Simulation summary

r²SCAN run on Mn2La [Fd-3m, cubic] (remark: not the ground state) finished: elastic constant C44 = 32.33 GPa, largest spin moment on one atom = 3.730 μB, Poisson's ratio (Hill average) = 0.228, longitudinal speed of sound in a polycrystal = 3.413 km/s, transverse speed of sound in a polycrystal = 2.026 km/s, elastic Debye temperature = 240.7 K
PET-OMat-S (machine-learned potential) run on Cr4Mo [R-3m] finished: energy of formation = 0.06 eV per atom
HSE06 run on NiCrF6 [R-3, rhombohedral], (0001) biaxial strain, ε = -2% finished: volume = 11.9 Å³ per atom
LDA run on TiZrCN [P4/mmm] finished: density of states within about 0.2 eV of the Fermi level = 0.290 states/eV per atom, mean Fermi velocity = 6.757 10⁵ m/s